Crystal; Symmetry; Case; Theory; Remark; Ionization potential [eV]
rhombohedral ordered Cd₀.₅Zn₀.₅S; R3m, #160; (112̄0)-oriented surface, film 8.0 angstroms in thickness; WC; -; 6.12
hexagonal RbLiO (rubidium lithium oxide); P6₃/mmc, #194; (112̄0)-oriented surface, film 3.4 angstroms in thickness; HSE06@PBE; -; 2.87
GaAl2As3; Imm2; (100) surface, 8.0 Å film; HSE; -; 5.70
alumotantite (aluminium tantalate); -; (010)-oriented surface, film 11.3 angstroms in thickness; GGA-PBE; -; 7.04
C; R-3; (10-11) surface, 7.1 Å film, hydrogen-capped; GGA-PBE; -; 4.25
tetragonal Li₄PH; I4₁/a, #88; (001)-oriented surface, film 12.1 angstroms in thickness; r²SCAN; -; 3.48
monoclinic InGaO3; C2/m; (001) surface, 5.9 Å film; rev-vdW-DF2; -; 6.90
monoclinic Bi₂Sb₂Se₃Te₃; Pm, #6; nanosheet, number of layers: 1; PBE+D3(BJ); doubtful; 5.13